Computed values

- low-density non-crystalline InGaZnO4 (mass density 5.53 g/cm³), O atom (neighbours Zn at 2.02 Å (which has 5 O), Zn at 2.06 Å (4 O), In at 2.17 Å (5 O), In at 2.22 Å (6 O)), defect-free, quenched sample 6, 1 eV broadening, energy scale calibrated to ZnO's measured peak: r2SCAN with a full core hole (remark: not checked against measurements; a learned potential made the glass) O K-edge XAS peak cross-section (1st of 3 peaks) 1.25 Mb, O K-edge XANES peak height (absolute cross section, 2nd of 3 peaks) 0.77 Mb, oxygen K-edge X-ray absorption cross section at peak 3 of 3 0.46 Mb
- MoCl4* dissociation to MoCl3* + Cl* on the (110) face of Si-terminated Mo3Si carrying 7.4 CH3 per nm², 1.35 nm² cell: RPBE//rev-vdW-DF2 (remark: the layer has a lower arrangement that the search missed; the layer rearranges into a higher form than its reference, and a lower one may exist; it binds differently on the clean surface) ΔΔE_TS (covered − clean, each vs. gas phase) 5.30 eV
- a-In-Ga-O (cation ratio In:Ga = 1:2), O atom (bonded to 1 In and 2 Ga at 1.97 to 2.11 Å), defect-free, quenched sample 3: r2SCAN with semicore states (remark: such values missed their lab check; a learned potential made the glass) ¹⁷O C_Q 3.77 MHz
- added helium atom in amorphous TiN, mean over cells, without zero-point energy: RPBE on rescaled r2SCAN geometries (remark: not checked against measurements; for H in metallic glasses such barriers are mostly above the measured ones; a learned potential made the glass) E_a,perm per atom (He gas reference) 3.09 eV, activation energy of the diffusion coefficient 2.05 eV